DFT results

* La1 Pd2 Sb2 Sr1 (P-3m1): PET-OMat-S (machine-learned potential) G_Hill 22.45 GPa, aggregate Young's modulus Y (VRH) 60.30 GPa, single-crystal elastic constant C11 125.5 GPa, single-crystal elastic constant C12 84.60 GPa, single-crystal elastic constant C13 39.47 GPa, single-crystal elastic constant C33 63.12 GPa
* Ba3 O9 Sc4 (R-3): DD-r²SCANH computed band gap 6.0 eV
* As2 Ba1 O11 Ta2 (R-3m): MACE-MPA-0 (machine-learned potential) frequency of the lowest Γ-point optical mode (negative values denote imaginary frequencies) -58.90 cm^-1
* YCrF6 (R-3), -4.5% biaxial strain in the (0001) plane: HLE17 total magnetic moment per atom 0.4 μB/atom
* Al1 As2 In2 N1 (P3m1), in the In2AlNSb2 lattice: r²SCAN mean nearest-neighbour distance 2.374 angstrom, As-site bond length averaged over the 4 nearest neighbours 2.678 angstrom
* C2 Fe2 Sr1 (I4/mmm): r²SCAN D_calc 5.856 g/cm^3, mean nearest-neighbour distance 2.137 angstrom, length of lattice vector a 3.485 angstrom, cell parameter along the c axis 10.43 angstrom, Fe-site bond length averaged over the 4 nearest neighbours 1.901 angstrom
* Cd4SnGeO8 (C2/m), +1% biaxial strain in the (010) plane: MACE-MPA-0 (machine-learned potential) (remark: without LO-TO splitting) ω_max(Γ) 588 cm^-1
* Ba1 Bi1 O6 Pt1 (P312), uniaxially strained by +1% along [11-20]: MACE-MPA-0 (machine-learned potential) energy relative to the unstrained structure 0.429 meV atom⁻¹, tension-positive uniaxial stress 0.806 GPa